{"compound": "yttrium monosilicide (YSi)", "space_group": "Cmcm", "system": "0.2 at.% excess Y", "method": "r²SCAN + transition-state theory with r²SCAN vibrations", "remark": "this method missed its lab check on diffusion in compounds; a lower path may exist", "Arrhenius activation energy at 300 °C of the net-transport (not tracer) diffusivity of Y (along b) [eV]": 4.12, "log10 of the net-transport (not tracer) diffusivity of Y in cm²/s at 100 °C (along b)": -57.5, "log10 of the net-transport (not tracer) diffusivity of Y in cm²/s at 300 °C (along b)": -38.0, "log10 of the net-transport (not tracer) diffusivity of Y in cm²/s at 400 °C (along b)": -32.6, "prefactor of the net-transport (not tracer) diffusivity of Y (along b) [cm²/s]": 0.02, "activation volume of the net-transport (not tracer) diffusivity of Y (along b) [atomic volumes]": 0.93}